interstitial O in the near-interface region of the Al2O3/Ga-terminated GaAs(001) system, 1.4 Å into the amorphous Al2O3 from interface 2, the lower cation-terminated (001) face of GaAs against Al2O3, bonded to 1 Al + 1 O at charge 0, bonded to 1 Al + 1 Ga at charge -2 by DFT-r2SCAN (remark: one site in one model; shallow levels aren't counted) -> stable charge across the gap of GaAs -2 e
7 at.% F-doped silica glass (SiOF) modeled as Si36F8O68, reaction Si-O + HBr → Si-Br + H-O of one molecule with one Si-O bond, encounter complex at a reactive Si–O bond of 1.63 Å, one chosen for a low product, attacked Si bound to 4 O, leaving O bound to 2 Si, angle 128° to the bond by r2SCAN+rVV10 (remark: the glass is a bond-switching model) -> Bader charge of the attacked Si 3.27 e, Bader charge of the leaving O -1.62 e, Bader charge of the molecule's Br -0.13 e, Bader charge of the transferred H 0.16 e
diffusion of the interstitial H along the coincidence interface of tetragonal MoSi2(110) with two sheets of graphene, lattice-matched at 4:13 surface cells with a 13.9° twist, mismatch strain of 2.1% and 1.8% taken up by graphene by r2SCAN+rVV10 (remark: the same calculation in r2SCAN missed its lab check; an idealized interface) -> segregation energy from the same defect in bulk MoSi2 (negative if bound) -1.23 eV
wurtzite aluminium nitride (space group P63mc), point defect Sb_N, overall spin moment 3 μB when the defect charge is +3, 2 μB when it is +2 by DD-r2SCAN (remark: the spin is unsure; such barriers missed their lab check, and real ones can be far lower) -> classical capture barrier from the configuration-coordinate curves (hole capture at charge +2) 0.18 eV, Marcus capture barrier (hole capture at charge +2) 0.13 eV
HfO2 (space group Pca21), Ta on Hf's site next to Y on Hf's site, charge +1, spin 1/2, about C1 symmetry, nucleus: Hf with 7 O at 2.05 to 2.21 Å, 2.15 Å from the atom with the most spin by PBEsol on HSE06 geometries (remark: the electron may be partly the host's own; the isotropic part lacks core polarization) -> isotropic ¹⁷⁷Hf hyperfine coupling a -14.9 MHz, axial ¹⁷⁷Hf hyperfine coupling b (A∥ = a + 2b) 0.43 MHz
amorphous In-Ga-Zn oxide (In:Ga:Zn = 1:4:1), O atom (bonded to 1 In and 2 Ga; 2.94 Å from the defect) at interstitial H (charge +1; as a hydroxyl; nearest metals Ga at 2.4 Å, Zn at 2.5 Å, In at 2.6 Å, In at 2.8 Å and Zn at 3.4 Å) by HSE06 on r2SCAN geometries (remark: such values missed their lab check; a learned potential made the glass) -> quadrupole coupling C_Q of ¹⁷O 5.19 MHz
reaction Mo((CH3)3CNH)((CH3)3CN)N* + H* → Mo((CH3)3CN)N* + (CH3)3CNH2* on Mo/N-terminated β-Mo2N(001) by harmonic transition-state theory on RPBE//rev-vdW-DF2 (remark: the barrier may be far too high, as the path may not begin at the reactant's lowest pose; only an estimate, as no saddle converged) -> log10 of the forward rate constant in s⁻¹ (200 °C, per site at unit coverages) -3.4, log10 of the forward rate constant in s⁻¹ (300 °C, per site at unit coverages) -0.2, log10 of the forward rate constant in s⁻¹ (400 °C, per site at unit coverages) 2.0
α-aluminum(III) oxide (space group R-3c), (La_Al + Y_Al) complex, charge -1, spin 1/2, about C1 symmetry, nucleus: La with 9 O at 2.18 to 3.06 Å, part of the defect, 3.37 Å from the atom with the most spin by DD-PBE0 on HSE06 geometries -> net spin on the atom (in its Voronoi cell) 0.229 electrons